First-principles data

## free-standing (1̄01) slab of monoclinic (P21/c) HfO₂ with 8 cation layers, per face and per 35 Å² cell: 1 O exchanged, each for 2 F
r²SCAN+rVV10 results
remark: not checked against measurements
surface excess stress parallel to the cell edge of length 5.18 Å (positive values indicate tension): 0.74 N/m
in-plane surface stress normal to the 5.18 Å lattice vector (positive = tensile): 2.23 N/m
unsigned shear surface stress along the cell's 5.18 Å side: 0.01 N/m